DFT results

Crystal & Symmetry & Case & Method & Remark & Result \\
\hline
OsAl2 & I4/mmm & electrons & HSE06 + SOC & - & max. power factor/τ (T = 300 K) 29 ×10¹⁰ W/(m K² s); max. power factor/τ (T = 600 K) 76 ×10¹⁰ W/(m K² s); max. power factor/τ (T = 900 K) 120 ×10¹⁰ W/(m K² s) \\
monoclinic Ga$_{3}$AsS$_{3}$ & Cm, no. 8 & electron carriers & HSE06 + SOC & - & peak thermoelectric power factor per relaxation time at 300 K for a thermopower magnitude of 100 μV/K or more 2.2 ×10¹⁰ W/(m K² s); peak thermoelectric power factor per relaxation time at 600 K for a thermopower magnitude of 100 μV/K or more 13 ×10¹⁰ W/(m K² s); peak thermoelectric power factor per relaxation time at 900 K for a thermopower magnitude of 100 μV/K or more 31 ×10¹⁰ W/(m K² s) \\
triclinic NaI·2H$_{2}$O & P$\bar{1}$, no. 2 & valence-band holes & r2SCAN + SOC & - & max. power factor/τ (T = 300 K) 11 ×10¹⁰ W/(m K² s); max. power factor/τ (T = 600 K) 11 ×10¹⁰ W/(m K² s); max. power factor/τ (T = 900 K) 9.5 ×10¹⁰ W/(m K² s) \\
Sr6Cu(CN2)2N3 & P21/c & holes & HSE06 + SOC & The holes are so heavy that they may hop rather than move in bands, which the calculation assumes & max. power factor/τ (T = 300 K) 9.0 ×10¹⁰ W/(m K² s); max. power factor/τ (T = 600 K) 8.8 ×10¹⁰ W/(m K² s); max. power factor/τ (T = 900 K) 8.8 ×10¹⁰ W/(m K² s) \\
trigonal CaZnO$_{2}$ & P3$_{1}$21, no. 152 & valence-band holes & HSE06 + SOC & The holes are so heavy that they may hop rather than move in bands, which the calculation assumes & max. power factor/τ (T = 300 K) 21 ×10¹⁰ W/(m K² s); max. power factor/τ (T = 600 K) 26 ×10¹⁰ W/(m K² s); max. power factor/τ (T = 900 K) 25 ×10¹⁰ W/(m K² s) \\
rhombohedral LiHF$_{2}$ & R$\bar{3}$m, no. 166 & electron carriers & HSE06 + SOC & - & max. power factor/τ (T = 300 K) 3.6 ×10¹⁰ W/(m K² s); max. power factor/τ (T = 600 K) 10 ×10¹⁰ W/(m K² s); max. power factor/τ (T = 900 K) 18 ×10¹⁰ W/(m K² s) \\
Sr3Al3TaSi2O14 & P321 & holes & HSE06 + SOC & - & max. power factor/τ (T = 300 K) 16 ×10¹⁰ W/(m K² s); max. power factor/τ (T = 600 K) 14 ×10¹⁰ W/(m K² s); max. power factor/τ (T = 900 K) 15 ×10¹⁰ W/(m K² s) \\
monoclinic Ag$_{2}$HgSiTeSe$_{3}$ & Cm, no. 8 & electron carriers & r2SCAN + SOC & The undoped crystal's own electrons and holes change the coefficient by 10 μV/K or more up to 10¹⁸ per cm³ at 600 K and up to 10¹⁹ at 900 K, and the second set's often at heavier doping and lower temperature too. Those values hang on the gap, and on giving electrons and holes the same relaxation time. r2SCAN usually makes a gap too narrow. HSE06 gives these bands a gap of 0.81 eV & peak thermoelectric power factor per relaxation time at 300 K for a thermopower magnitude of 100 μV/K or more 1.2 ×10¹⁰ W/(m K² s); peak thermoelectric power factor per relaxation time at 600 K for a thermopower magnitude of 100 μV/K or more 6.0 ×10¹⁰ W/(m K² s); peak thermoelectric power factor per relaxation time at 900 K for a thermopower magnitude of 100 μV/K or more 26 ×10¹⁰ W/(m K² s) \\
trigonal BaSrAg$_{2}$P$_{2}$ & P$\bar{3}$m1, no. 164 & electron carriers & r2SCAN + SOC & The undoped crystal's own electrons and holes change the coefficient by 10 μV/K or more up to 10¹⁹ per cm³ at 600 K and up to 10²⁰ at 900 K, and the second set's often at heavier doping and lower temperature too. Those values, of which some even have their sign reversed, hang on the gap, and on giving electrons and holes the same relaxation time. r2SCAN usually makes a gap too narrow. HSE06 gives these bands a gap of 0.72 eV & max. power factor/τ (T = 300 K) 21 ×10¹⁰ W/(m K² s); max. power factor/τ (T = 600 K) 41 ×10¹⁰ W/(m K² s); max. power factor/τ (T = 900 K) 61 ×10¹⁰ W/(m K² s) \\
tetragonal CuZn$_{2}$AlTe$_{4}$ & I$\bar{4}$2m, no. 121 & electron carriers & r2SCAN + SOC & - & peak thermoelectric power factor per relaxation time at 300 K for a thermopower magnitude of 100 μV/K or more 5.0 ×10¹⁰ W/(m K² s); peak thermoelectric power factor per relaxation time at 600 K for a thermopower magnitude of 100 μV/K or more 55 ×10¹⁰ W/(m K² s) \\
trigonal Cs$_{3}$As$_{2}$Cl$_{9}$ & P$\bar{3}$m1, no. 164 & electron carriers & HSE06 + SOC & - & max. power factor/τ (T = 300 K) 15 ×10¹⁰ W/(m K² s); max. power factor/τ (T = 600 K) 27 ×10¹⁰ W/(m K² s); max. power factor/τ (T = 900 K) 33 ×10¹⁰ W/(m K² s) \\
NaBrO3 & P213 & holes & HSE06 + SOC & The holes are so heavy that they may hop rather than move in bands, which the calculation assumes & max. power factor/τ (T = 300 K) 17 ×10¹⁰ W/(m K² s); max. power factor/τ (T = 600 K) 14 ×10¹⁰ W/(m K² s); max. power factor/τ (T = 900 K) 12 ×10¹⁰ W/(m K² s) \\
HgCdTe2 & R3m & electrons & HSE06 + SOC & - & max. power factor/τ (T = 300 K) 0.68 ×10¹⁰ W/(m K² s); max. power factor/τ (T = 600 K) 2.0 ×10¹⁰ W/(m K² s); max. power factor/τ (T = 900 K) 3.8 ×10¹⁰ W/(m K² s) \\
galena (PbS) & - & electron carriers & HSE06 + SOC & - & peak thermoelectric power factor per relaxation time at 600 K for a thermopower magnitude of 100 μV/K or more 15 ×10¹⁰ W/(m K² s); peak thermoelectric power factor per relaxation time at 900 K for a thermopower magnitude of 100 μV/K or more 36 ×10¹⁰ W/(m K² s) \\
orthorhombic Bi(HSeO$_{3}$)(SeO$_{3}$) & Cmc2$_{1}$, no. 36 & electron carriers & HSE06 + SOC & - & max. power factor/τ (T = 300 K) 4.9 ×10¹⁰ W/(m K² s); max. power factor/τ (T = 600 K) 11 ×10¹⁰ W/(m K² s); max. power factor/τ (T = 900 K) 16 ×10¹⁰ W/(m K² s) \\
NaMgSb & P4/nmm & electrons & HSE06 + SOC & - & max. power factor/τ (T = 300 K) 9.9 ×10¹⁰ W/(m K² s); max. power factor/τ (T = 600 K) 31 ×10¹⁰ W/(m K² s); max. power factor/τ (T = 900 K) 59 ×10¹⁰ W/(m K² s) \\
tetragonal AgCd$_{2}$AlS$_{4}$ & I$\bar{4}$2m, no. 121 & electron carriers & r2SCAN + SOC & - & max. power factor/τ (T = 300 K) 1.8 ×10¹⁰ W/(m K² s); max. power factor/τ (T = 600 K) 5.0 ×10¹⁰ W/(m K² s); max. power factor/τ (T = 900 K) 9.0 ×10¹⁰ W/(m K² s) \\
monoclinic BaCaGeO$_{4}$ & P2$_{1}$/m, no. 11 & electron carriers & HSE06 + SOC & - & max. power factor/τ (T = 300 K) 2.8 ×10¹⁰ W/(m K² s); max. power factor/τ (T = 600 K) 7.6 ×10¹⁰ W/(m K² s); max. power factor/τ (T = 900 K) 14 ×10¹⁰ W/(m K² s) \\
monoclinic Hf$_{3}$N$_{4}$ & C2/m, no. 12 & electron carriers & r2SCAN + SOC & - & max. power factor/τ (T = 300 K) 7.7 ×10¹⁰ W/(m K² s); max. power factor/τ (T = 600 K) 18 ×10¹⁰ W/(m K² s); max. power factor/τ (T = 900 K) 29 ×10¹⁰ W/(m K² s) \\
tetragonal BaYSe$_{2}$F & P4/mmm, no. 123 & electron carriers & r2SCAN + SOC & - & peak thermoelectric power factor per relaxation time at 600 K for a thermopower magnitude of 100 μV/K or more 10 ×10¹⁰ W/(m K² s); peak thermoelectric power factor per relaxation time at 900 K for a thermopower magnitude of 100 μV/K or more 22 ×10¹⁰ W/(m K² s) \\
cubic CaTa$_{2}$O$_{6}$ & - & electron carriers & HSE06 + SOC & - & peak thermoelectric power factor per relaxation time at 300 K for a thermopower magnitude of 100 μV/K or more 11 ×10¹⁰ W/(m K² s); peak thermoelectric power factor per relaxation time at 600 K for a thermopower magnitude of 100 μV/K or more 37 ×10¹⁰ W/(m K² s) \\
hexagonal Ba$_{2}$(NO$_{3}$)(OH)$_{3}$ & P$\bar{6}$2m, no. 189 & valence-band holes & HSE06 + SOC & - & max. power factor/τ (T = 300 K) 12 ×10¹⁰ W/(m K² s); max. power factor/τ (T = 600 K) 28 ×10¹⁰ W/(m K² s); max. power factor/τ (T = 900 K) 35 ×10¹⁰ W/(m K² s) \\
NaCa2Si3O8(OH) & P-1 & electrons & HSE06 + SOC & - & max. power factor/τ (T = 300 K) 2.9 ×10¹⁰ W/(m K² s); max. power factor/τ (T = 600 K) 8.0 ×10¹⁰ W/(m K² s); max. power factor/τ (T = 900 K) 14 ×10¹⁰ W/(m K² s) \\
monoclinic Hf$_{2}$TiPd$_{4}$As$_{4}$ & Pm, no. 6 & valence-band holes & r2SCAN + SOC & The undoped crystal's own electrons and holes change the coefficient by 10 μV/K or more up to 10²⁰ per cm³ at 300 K, up to 10²¹ at 600 K and up to 10²¹ at 900 K, and the second set's often at heavier doping and lower temperature too. Those values hang on the overlap, and on giving electrons and holes the same relaxation time. r2SCAN can close a real gap. HSE06 gives these bands no gap & max. power factor/τ (T = 300 K) 5.6 ×10¹⁰ W/(m K² s); max. power factor/τ (T = 600 K) 8.8 ×10¹⁰ W/(m K² s); max. power factor/τ (T = 900 K) 11 ×10¹⁰ W/(m K² s) \\
cubic BAs & F$\bar{4}$3m, no. 216 & valence-band holes & HSE06 + SOC & - & max. power factor/τ (T = 300 K) 8.3 ×10¹⁰ W/(m K² s); max. power factor/τ (T = 600 K) 30 ×10¹⁰ W/(m K² s); max. power factor/τ (T = 900 K) 59 ×10¹⁰ W/(m K² s) \\
SrCaGaGeN & P21/m & electrons & r2SCAN + SOC & The undoped crystal's own electrons and holes change the coefficient by 10 μV/K or more up to 10¹⁸ per cm³ at 300 K, up to 10²⁰ at 600 K and up to 10²⁰ at 900 K, and the second set's often at heavier doping and lower temperature too. Those values, of which some even have their sign reversed, hang on the gap, and on giving electrons and holes the same relaxation time. r2SCAN usually makes a gap too narrow. HSE06 gives these bands a gap of 0.49 eV & max. power factor/τ (T = 300 K) 13 ×10¹⁰ W/(m K² s); max. power factor/τ (T = 600 K) 28 ×10¹⁰ W/(m K² s); max. power factor/τ (T = 900 K) 40 ×10¹⁰ W/(m K² s) \\
Na3Sn2ClF6 & R-3c & holes & HSE06 + SOC & - & max. power factor/τ (T = 300 K) 28 ×10¹⁰ W/(m K² s); max. power factor/τ (T = 600 K) 50 ×10¹⁰ W/(m K² s); max. power factor/τ (T = 900 K) 61 ×10¹⁰ W/(m K² s) \\
Sr2HfZrO6 & Fm-3m & holes & HSE06 + SOC & - & max. power factor/τ (T = 300 K) 33 ×10¹⁰ W/(m K² s); max. power factor/τ (T = 600 K) 67 ×10¹⁰ W/(m K² s); max. power factor/τ (T = 900 K) 90 ×10¹⁰ W/(m K² s) \\
cubic Rb$_{3}$ScF$_{6}$ & Fm$\bar{3}$m, no. 225 & valence-band holes & HSE06 + SOC & The holes are so heavy that they may hop rather than move in bands, which the calculation assumes & max. power factor/τ (T = 300 K) 12 ×10¹⁰ W/(m K² s); max. power factor/τ (T = 600 K) 15 ×10¹⁰ W/(m K² s); max. power factor/τ (T = 900 K) 17 ×10¹⁰ W/(m K² s) \\
BaMgSnSb2 & Cmc2_1 & holes & r2SCAN + SOC & The undoped crystal's own electrons and holes change the coefficient by 10 μV/K or more up to 10²¹ per cm³ at 300 K, up to 10²¹ at 600 K and up to 10²¹ at 900 K, and the second set's often at heavier doping and lower temperature too. Those values, of which some even have their sign reversed, hang on the overlap, and on giving electrons and holes the same relaxation time. r2SCAN can close a real gap. HSE06 gives these bands no gap & max. power factor/τ (T = 300 K) 0.25 ×10¹⁰ W/(m K² s); max. power factor/τ (T = 600 K) 2.2 ×10¹⁰ W/(m K² s); max. power factor/τ (T = 900 K) 6.0 ×10¹⁰ W/(m K² s) \\
monoclinic InP$_{3}$O$_{9}$ & Cc, no. 9 & electron carriers & r2SCAN + SOC & - & max. power factor/τ (T = 300 K) 3.2 ×10¹⁰ W/(m K² s); max. power factor/τ (T = 600 K) 8.6 ×10¹⁰ W/(m K² s); max. power factor/τ (T = 900 K) 15 ×10¹⁰ W/(m K² s) \\
tetragonal CdZnGe$_{2}$P$_{4}$ & I$\bar{4}$, no. 82 & valence-band holes & r2SCAN + SOC & - & max. power factor/τ (T = 300 K) 15 ×10¹⁰ W/(m K² s); max. power factor/τ (T = 600 K) 45 ×10¹⁰ W/(m K² s); max. power factor/τ (T = 900 K) 77 ×10¹⁰ W/(m K² s) \\